1. Ge2 Pt1 Y1 [Immm, no. 71], r2SCAN structure, axes a < b < c: HSE06 G/A (ballistic) across (111) 0.322 ×10¹⁵ S/m²